formula & space group & theory & calculated minimum direct energy gap [eV] \\
\hline
NaBiO3 & C2/m & DFT-PBEsol & 1.244 \\